Q: What does r²SCAN give for MgNi4Ga3 [R-3m, no. 166]?
A: The magnetic moment per atom is 0.00 μB/atom.

Q: What does r²SCAN give for monoclinic Sr2CdWO6?
A: The magnetic moment per atom is 0.00 μB/atom.

Task: estimate the r²SCAN result for CaTaB4 [P6/mmm, no. 191].
Answer: magnetic moment per atom 0.00 μB/atom

Q: What does r²SCAN give for Np2Ru3Si [R-3m]?
A: The magnetic moment per atom is 1.04 μB/atom.

Q: What does r²SCAN give for NaUN2 [R-3m, no. 166]?
A: The magnetic moment per atom is 0.00 μB/atom.

Task: estimate the r²SCAN result for Zr3Pd4Bi4 [I-42m, no. 121].
Answer: magnetic moment per atom 0.00 μB/atom

Q: What does r²SCAN give for Zr4Ag [I4/mmm, no. 139]?
A: The magnetic moment per atom is 0.00 μB/atom.

Q: What does r²SCAN give for Sr3(AsO4)2 [R-3m, no. 166]?
A: The magnetic moment per atom is 0.00 μB/atom.

Q: What does r²SCAN give for HfSb [P2_13, no. 198]?
A: The magnetic moment per atom is 0.00 μB/atom.

Q: What does r²SCAN give for Y2Zn5Si [Cmcm, no. 63]?
A: The magnetic moment per atom is 0.00 μB/atom.

Task: estimate the r²SCAN result for Ti3ZnB4 [Pmmm].
Answer: magnetic moment per atom 0.00 μB/atom

Q: What does r²SCAN give for Ti2Ni3Zn [P-3m1, no. 164] (remark: the magnetic order is undecided)?
A: The magnetic moment per atom is 0.00 μB/atom.

Q: What does r2SCAN+rVV10 give for Cu2BeGeSe4 [I-4]?
A: The magnetic moment per atom is 0.00 μB/atom.

Task: estimate the r²SCAN result for HfMnFe4 [F-43m, no. 216].
Answer: magnetic moment per atom 1.92 μB/atom

Task: estimate the r²SCAN result for Hf6CN5 [C2/m, no. 12].
Answer: magnetic moment per atom 0.00 μB/atom

Task: estimate the r²SCAN result for Ba2Bi2O5 [P2_1/c, no. 14].
Answer: magnetic moment per atom 0.00 μB/atom